DFT results

Within r2SCAN+rVV10//rev-vdW-DF2, AlH2(EtCp) adsorbed on Al/Ni-terminated NiAl(110) (remark: the same calculation in rev-vdW-DF2 missed its lab check on binding energies; some starts fell apart, so it may be short-lived) is found to have an adsorption free energy in the harmonic approximation at 200 °C and 10 Pa of -1.39 eV, an adsorption free energy in the harmonic approximation at 300 °C and 10 Pa of -1.12 eV and an adsorption free energy in the harmonic approximation at 400 °C and 10 Pa of -0.85 eV. An O atom (in C4H13N2OZr; bonded to H and Zr; accepting an H bond from O) of the adsorbed product of the step O-Zr(NMe2)3* + H2O → O-Zr(NMe2)2(OH)* + HNMe2 (earlier: Zr(NMe2)4 binds at O-H and loses NMe2 as HNMe2) on hydroxylated α-cristobalite SiO2(101) (single silanols, 4.9 OH/nm²) (at a coverage of 0.61/nm²) was studied in r2SCAN ΔSCF on r2SCAN+rVV10 geometries (remark: its lab check passed, but had no case like this; the product may have lower forms), where its O 1s BE (vs. E_vac of the adsorbate-free surface, one-point calibration to experiment) equals 537.37 eV, its O 1s binding energy shift relative to the substrate peak equals -0.60 eV, its O 1s BE shift from the substrate line (initial-state part only) equals -0.39 eV and its final-state component of the O 1s CLS (referenced to the substrate line) equals -0.21 eV. Within CCSD(T)//ωB97X-D3(BJ), gaseous GeMe (name: methylgermanium) (remark: not checked against measurements) is found to have a vertical IE of 7.08 eV, an ionization energy (adiabatic) of 7.01 eV, an electron affinity (vertical) of 0.77 eV, an adiabatic EA of 0.83 eV and a vertical detachment energy (VDE) of the anion of 0.88 eV. the reaction SbO(OH)(g) + e⁻ → SbO⁻(g) + OH(g) was studied in PBE0-D3(BJ)//ωB97X-D3(BJ) (remark: not checked against measurements), where its reaction threshold energy from thermochemistry at 0 K equals 1.98 eV. Within PBEsol on HSE06 geometries, a magnesium substitutional on zinc complexed with fluorine at an interstitial site in indium gallium zinc oxide (#10) (Ga and Zn ordered in rows, charge 0, spin 1/2, about C1 symmetry, nucleus: Ga with 4 O at 1.81 to 1.86 Å, 1.81 Å from the atom with the most spin) (remark: a lower, rearranged state exists) is found to have a ⁶⁹Ga nuclear quadrupole coupling eQV_zz/h of -11.3 MHz and a N↑ − N↓ in the atom's Voronoi cell of -0.005 electrons. the gas-phase dissociation Hnacnac⁺ → nacnac⁺ (rearranged) + H (parent molecule: N,N'-dimethyl-2,4-pentanediimine (enamine), nacnac: the neutral radical of the N,N'-dimethyl-2,4-pentanediiminato ligand) was studied in ωB97M-V//ωB97X-D3(BJ) (remark: not checked against measurements), where its dissociation energy at 0 K equals 1.41 eV. Trichloro(cyclopentadienyl)hafnium adsorbed on a-MoO3 with 4.1 OH/nm² (Mo native oxide model) (A = 1.46 nm², P = 10 Pa) was studied in transition-state theory on HSE06-D3(BJ)//r2SCAN+rVV10 (remark: not checked against measurements; one patch of a glass that a learned potential made), where its log10 θeq of the intact molecule at 250 °C, neglecting reactions equals -6.7. Cl loss from RuCl(NH2)⁺ to give Ru(NH2)⁺ in the gas phase was studied in ωB97M-V//ωB97X-D3(BJ) (remark: not checked against measurements), where its dissociation energy at 0 K equals 2.82 eV.